First-principles data

Formula  Symmetry  Case  Method  Remark  Result
CH3CH2CH2N(CH3)CH3 adsorbed on Al-terminated Ni2Al3(10-11)  -  -  detailed balance with unit sticking on optB88-vdW//rev-vdW-DF2  the same calculation in rev-vdW-DF2 missed its lab check on binding energies  lg(k_des/s⁻¹) at T = 200 °C 5.7; lg(k_des/s⁻¹) at T = 300 °C 7.7; lg(k_des/s⁻¹) at T = 400 °C 9.1
the reaction CH2CHCH2* + O* → CH2CHCH* + OH* on Ir(100)  -  -  rev-vdW-DF2  -  C–H distance in the transition state, breaking bond 1.40 Å; H-O separation at the saddle point for the nascent bond 1.22 Å; imaginary frequency of the transition state (magnitude, rigid slab) 1481 cm⁻¹; net QTAIM charge on the adsorbate in the transition state -0.76 e; ZPE correction to E_a,fwd -0.17 eV
Mo  Im-3m  ordered alloy with Be on 1 of 16 Mo sites, neutral Mo15Be cell of symmetry Pm-3m, in tension along [100], other stresses relaxed  r²SCAN  -  stored elastic energy at 13.8% elongation 220.5 meV per atom; stored elastic energy at 15% elongation 249.0 meV per atom
(101)-oriented alpha-cristobalite SiO2 with a silanol number of 4.9 OH/nm2 (all single silanols)  -  reaction O-SiH(NMe2)2* + H2O → O-Si(NMe2)2(OH)* + H2 (co-reactant's ligand exchange; following O-H* + SiH(NMe2)3 → O-SiH(NMe2)2* + HNMe2; the grafted Si is bonded to one O of the surface), simulation cell of area 1.63 nm²  HSE06-D3(BJ)//r2SCAN+rVV10 with a ωB97M-V cluster correction  r2SCAN+rVV10 missed its lab check on barriers; a higher saddle may lie on the way  reaction barrier with respect to the adsorbed initial state 1.95 eV; TS energy relative to isolated reactants 1.26 eV; reverse activation barrier E_a,r with respect to the adsorbed products 1.94 eV